Crystal	System	Theory	Remark	Result
amorphous Ga-Zn-O with Ga:Zn = 2:1	Ga atom (bonded to 4 O; to 5 O without the defect; 2.59 Å from the defect) at an O vacancy (charge +2; the missing O was bonded to 3 Ga; nearest metals Ga at 2.1 Å, Ga at 2.1 Å, Ga at 2.6 Å, Ga at 2.8 Å and Zn at 2.9 Å)	LAK on r²SCAN geometries	such values missed their lab check; a learned potential made the glass	NQCC C_Q for Ga-71 14.2 MHz
amorphous Ga2O3	Ga atom (bonded to 5 O; 3.65 Å from the defect) at an O vacancy holding two H (charge 0; as two H on metals; the missing O was bonded to 3 Ga; nearest metals Ga at 1.8 Å, Ga at 1.9 Å, Ga at 2.0 Å, Ga at 2.8 Å and Ga at 3.2 Å)	LAK on r²SCAN geometries	such values missed their lab check; a learned potential made the glass; the sign means little, as η is near 1	NQCC C_Q for Ga-71 18.3 MHz
amorphous Ga-Zn-O with Ga:Zn = 5:1	Ga atom (bonded to 4 O and 1 H; to 4 O without the defect; 1.65 Å from the defect) at interstitial H (charge -1; as H on metal; nearest metals Ga at 1.6 Å, Ga at 1.6 Å, Ga at 2.9 Å, Ga at 3.0 Å and Ga at 3.3 Å)	LAK on r²SCAN geometries	such values missed their lab check; a learned potential made the glass; usually not the lowest form at this charge	NQCC C_Q for Ga-71 19.0 MHz
a-In–Ga–Zn–O with cation ratio In:Ga:Zn = 1:4:1	Ga atom (with a share of the trapped electrons; neighbours O at 1.92, 1.96 and 1.98 Å; nearest metal In at 2.78 Å; 1.61 Å from the defect) at an O vacancy (charge 0; the missing O was bonded to 3 In and 1 Ga; nearest metals Ga at 1.6 Å, In at 1.8 Å, In at 2.6 Å, In at 2.7 Å and Ga at 3.2 Å)	LAK on r²SCAN geometries	such values missed their lab check; a learned potential made the glass	NQCC C_Q for Ga-71 -21.6 MHz; EFG tensor asymmetry 0.35